Simulation summary

At the PBEsol level, a 2D slab of HfSnPt2S8 shows an energy of mixing from HfPtS4 and SnPtS4 as such sheets of 21.97 meV/atom.